hexagonal LuIn3C3 in P63/mmc, no. 194 by HSE => formation energy 0.46 eV per atom
Lu3SiN in Cmcm by MACE-MPA-0 (machine-learned potential) => formation energy -1.11 eV per atom
orthorhombic In2SSe2 in Immm, no. 71 by WC => formation energy -0.48 eV per atom
rhombohedral Ag3NbSe3Te in R3m, no. 160 by r²SCAN => formation energy -0.46 eV per atom
monoclinic GaBi in P2/m, no. 10 by MACE-MPA-0 (machine-learned potential) => formation energy 0.08 eV per atom
Pb3SnS4 in Pm-3m by GGA-PBEsol => formation energy -0.52 eV per atom
CdSnSTe in P21/m by rMS-RPBEl (remark: doubtful: it includes the strain energy of another functional's geometry) => formation energy -0.25 eV per atom
trigonal ZrSn2PtS8 in P3m1, no. 156 by rev-vdW-DF2 => formation energy -0.80 eV per atom
tetragonal Co4CuAg in P4/mmm, no. 123 by WC (remark: doubtful: it includes the strain energy of another functional's geometry) => formation energy 0.21 eV per atom
trigonal Y3PtCd2 in P-3m1, no. 164 by AM05 (remark: doubtful: it includes the strain energy of another functional's geometry) => formation energy -0.59 eV per atom
GeSiC in Ima2 by SOGGA11 (remark: doubtful: it includes the strain energy of another functional's geometry) => formation energy 0.45 eV per atom
orthorhombic CaNiSi2 in Cmcm, no. 63 by GGA-PBEsol => formation energy -0.66 eV per atom
La3Cd2Sn2 in Immm by GGA-PBEsol => formation energy -0.59 eV per atom
triclinic Sn4SbAs2 in P1, no. 1 by r²SCAN (remark: doubtful: it includes the strain energy of another functional's geometry) => formation energy 0.02 eV per atom
InAl2N3 in Amm2 by PET-OMAD-S (machine-learned potential) => formation energy -0.73 eV per atom
monoclinic Au9Zn2 in C2/m, no. 12 by r²SCAN => formation energy -0.10 eV per atom